First-principles data

| Compound | Symmetry | Functional | Volume [Å³ per atom] |
|---|---|---|---|
| YPtZn | Cmcm | DFT-r2SCAN | 19.4 |